crystal  symmetry  case  experiment  functional  remark  result
Co3Cu  P4/mmm  -  -  vdW-DF  -  density of electronic states g(E) within roughly 0.2 eV on either side of the Fermi level 1.099 states/eV per atom; mean carrier speed at the Fermi energy 2.813 10⁵ m/s; degree of spin polarisation around E_F -72.56 %; largest atomic spin magnetic moment 1.603 μ_B
CaNi3B  P4mm  -  -  AM05  -  density of electronic states g(E) within roughly 0.2 eV on either side of the Fermi level 0.499 states/eV per atom
TiZrNi  I4mm  -  -  PBEsol  -  density of electronic states g(E) within roughly 0.2 eV on either side of the Fermi level 1.110 states/eV per atom; mean carrier speed at the Fermi energy 2.458 10⁵ m/s; G_Hill 44.93 GPa; Hill-averaged Young's modulus 121.6 GPa; single-crystal elastic constant C11 211.4 GPa; single-crystal elastic constant C12 91.47 GPa
Mg3RhGa2  Immm  uniaxial strain ∥ [100]: -1%  -  mTASK  -  density of electronic states g(E) within roughly 0.2 eV on either side of the Fermi level 0.404 states/eV per atom
TaGa2Al3  P-4m2  lattice parameters set to HfGa2Al3 values  -  HSE06  -  density of electronic states g(E) within roughly 0.2 eV on either side of the Fermi level 0.394 states/eV per atom
gallium arsenide (GaAs)  P6_3/mmc  -  -  LDA  -  density of electronic states g(E) within roughly 0.2 eV on either side of the Fermi level 0.428 states/eV per atom
Ti2VNi  P4/mmm  -  -  HSE06  -  density of electronic states g(E) within roughly 0.2 eV on either side of the Fermi level 0.778 states/eV per atom; mean carrier speed at the Fermi energy 4.248 10⁵ m/s; single-crystal elastic constant C11 140.2 GPa; single-crystal elastic constant C12 236.3 GPa; single-crystal elastic constant C13 123.2 GPa; single-crystal elastic constant C33 232.1 GPa
ZrSn2Se6  C2/m  on the lattice of ZrSn2S6  -  rVV10  -  density of electronic states g(E) within roughly 0.2 eV on either side of the Fermi level 0.198 states/eV per atom
TiMoGe2  Imm2  -  -  r2SCAN  -  density of electronic states g(E) within roughly 0.2 eV on either side of the Fermi level 0.646 states/eV per atom; mean carrier speed at the Fermi energy 4.049 10⁵ m/s; direction-averaged Drude plasma frequency 4.850 eV; direction-averaged ρλ 10.94 10⁻¹⁶ Ω m²
TaMoIr2  I-4m2  lattice parameters set to TaFeIr2 values  -  MS-B86bl  -  density of electronic states g(E) within roughly 0.2 eV on either side of the Fermi level 0.760 states/eV per atom; mean carrier speed at the Fermi energy 4.517 10⁵ m/s
MgAuZn2Se4  I-42m  +1.2% biaxial strain in the (001) plane  -  r²SCAN+SOC  -  density of electronic states g(E) within roughly 0.2 eV on either side of the Fermi level 0.651 states/eV per atom; total energy per atom referenced to zero strain 1.065 meV/atom; average in-plane stress (tensile positive) 0.561 GPa
Ta2WSi2  P4/mbm  -  -  vdW-DF-C09  -  density of electronic states g(E) within roughly 0.2 eV on either side of the Fermi level 0.530 states/eV per atom
VCu3  Pm-3m  -  -  optB88-vdW  -  density of electronic states g(E) within roughly 0.2 eV on either side of the Fermi level 0.647 states/eV per atom; mean carrier speed at the Fermi energy 3.693 10⁵ m/s; degree of spin polarisation around E_F -10.54 %; largest atomic spin magnetic moment 2.190 μ_B
Nb3In  Pm-3n  at 12 GPa  -  HISS  doubtful: differences from other cells or methods may come from unequal k-meshes, smearings or other settings  density of electronic states g(E) within roughly 0.2 eV on either side of the Fermi level 1.136 states/eV per atom
IrPt2Cu  Pmmm  -  -  r2SCAN  -  density of electronic states g(E) within roughly 0.2 eV on either side of the Fermi level 1.017 states/eV per atom; mean carrier speed at the Fermi energy 2.990 10⁵ m/s
TiAuIn2  P4/mmm  -  -  optB88-vdW  -  density of electronic states g(E) within roughly 0.2 eV on either side of the Fermi level 0.578 states/eV per atom; mean carrier speed at the Fermi energy 4.130 10⁵ m/s
La2AuCu  Pm  -  -  r²SCAN+D3(BJ)-ATM+SOC  -  density of electronic states g(E) within roughly 0.2 eV on either side of the Fermi level 0.707 states/eV per atom; mean carrier speed at the Fermi energy 3.552 10⁵ m/s
RuOI2  Immm  -  -  HSE06+D3(BJ)  -  density of electronic states g(E) within roughly 0.2 eV on either side of the Fermi level 0.334 states/eV per atom; mean carrier speed at the Fermi energy 6.711 10⁵ m/s
Cu  Fm-3m  +1.8% shear strain between [001] and [110]  unstrained Cu (Fm-3m): plasma energy 8.76 eV (Drude fit to optical data)  r2SCAN  -  density of electronic states g(E) within roughly 0.2 eV on either side of the Fermi level 0.286 states/eV per atom; mean carrier speed at the Fermi energy 11.39 10⁵ m/s; direction-averaged Drude plasma frequency 9.295 eV; direction-averaged ρλ 6.532 10⁻¹⁶ Ω m²; total energy per atom referenced to zero strain 0.988 meV/atom; σ_shear 1.615 GPa
NiCu3  P4/mmm  -  -  AM05  -  density of electronic states g(E) within roughly 0.2 eV on either side of the Fermi level 0.602 states/eV per atom; mean carrier speed at the Fermi energy 4.708 10⁵ m/s; relative energy vs. the I4/mmm polymorph 0.60 meV/atom
Sr2CaInN  P4/mmm  -  -  MS-PBEl  -  density of electronic states g(E) within roughly 0.2 eV on either side of the Fermi level 0.852 states/eV per atom
beta-Sn  I41/amd  +1.5% uniaxial strain along [100], other dimensions held  -  HSE06  -  density of electronic states g(E) within roughly 0.2 eV on either side of the Fermi level 0.423 states/eV per atom; mean carrier speed at the Fermi energy 14.25 10⁵ m/s; total energy per atom referenced to zero strain 1.851 meV/atom; uniaxial stress (+ tensile, − compressive) 1.339 GPa
BaLaCd2Sn2  P-3m1  on the lattice of BaLaAu2Sn2  -  WC  -  density of electronic states g(E) within roughly 0.2 eV on either side of the Fermi level 0.513 states/eV per atom
Mn2CoZn  P4mm  at 5 GPa  -  HSE12s  -  density of electronic states g(E) within roughly 0.2 eV on either side of the Fermi level 0.210 states/eV per atom; degree of spin polarisation around E_F 2.78 %; largest atomic spin magnetic moment 4.566 μ_B
tin selenide (SnSe)  P6_3mc  lattice parameters set to GeSe values  -  rVV10  -  density of electronic states g(E) within roughly 0.2 eV on either side of the Fermi level 0.262 states/eV per atom
Ti2S2SeTe  P3m1  -  -  r²SCAN+rVV10+SOC  -  density of electronic states g(E) within roughly 0.2 eV on either side of the Fermi level 0.378 states/eV per atom
fluorite-type platinum dialuminide  Fm-3m  uniaxial strain ∥ [111]: -1.2%  -  rVV10+SOC  -  density of electronic states g(E) within roughly 0.2 eV on either side of the Fermi level 0.409 states/eV per atom; mean carrier speed at the Fermi energy 9.205 10⁵ m/s; total energy per atom referenced to zero strain 0.964 meV/atom; uniaxial stress (+ tensile, − compressive) -1.433 GPa
Pt5Au  P4/mmm  -  -  LDA  -  density of electronic states g(E) within roughly 0.2 eV on either side of the Fermi level 1.431 states/eV per atom
WMo7  I4/mmm  -  -  PBEsol  -  density of electronic states g(E) within roughly 0.2 eV on either side of the Fermi level 0.601 states/eV per atom; G_Hill 130.0 GPa; Hill-averaged Young's modulus 338.4 GPa; single-crystal elastic constant C11 454.4 GPa; single-crystal elastic constant C12 227.2 GPa; single-crystal elastic constant C13 172.5 GPa
Y2PdSn3  Cm  -  -  AM05  -  density of electronic states g(E) within roughly 0.2 eV on either side of the Fermi level 0.610 states/eV per atom
Mo3Ru  Pm-3n  -  -  HSEsol+SOC  -  density of electronic states g(E) within roughly 0.2 eV on either side of the Fermi level 0.846 states/eV per atom
Sr2Zn4AlInSi2  C2  -  -  LDA  -  density of electronic states g(E) within roughly 0.2 eV on either side of the Fermi level 0.230 states/eV per atom